Computed values

- amorphous HfO₂ with a surface F density of 6.7 nm⁻², tricarbonyl(trimethylenemethane)ruthenium adsorbed on a full inhibitor layer of butanethiol (bound by BuSH + F* → C4H9S* + HF; 4.2 per nm²), 1.19 nm² surface unit cell, gas-phase pressure of 10 Pa: transition-state theory on optB88-vdW//r²SCAN+rVV10 (remark: not checked against measurements; one patch of a glass that a learned potential made; the slab has a lower form; with estimated vibrations) log10 of the equilibrium fractional coverage by the intact molecule at 250 °C, ignoring reactions -6.0
- clean TiN(100), reaction MoO2(acac)2 → C10H13MoO6* + H* (by C-H scission, on the surface's metal atoms; MoO2(acac)2 = bis(acetylacetonato)dioxomolybdenum), A = 1.78 nm² per cell: RPBE//r²SCAN+rVV10 (remark: r2SCAN+rVV10 missed its lab check on barriers; crowded by its periodic images) ΔETS (vs. separated reactants) -0.35 eV
- amorphous SiO₂ surface with an OH density of 4.1 nm⁻², reaction [C6H5O3P]H* + HfCl4 → [C6H5O3P]HfCl3* + HCl at a full inhibitor layer of phenylphosphonic acid (bound by PhPO3H2 + OH* → PC6H6O3* + H2O; 3.4 per nm²), less one molecule per cell,, 1.45 nm² surface unit cell, gas-phase pressure of 10 Pa: transition-state theory on optB88-vdW//r²SCAN+rVV10 (remark: not checked against measurements; from a constrained structure, not a true saddle; one patch of a glass that a learned potential made; the constraint may raise the top; the products lie above the transition state; the slab has a lower form; with estimated vibrations) activation energy of the reaction from the adsorbed state, from the local Arrhenius slope at 250 °C 0.38 eV, log10 of the forward rate constant from the adsorbed state (s⁻¹) at 250 °C 9.5, log10 of the reaction probability at 250 °C 0.0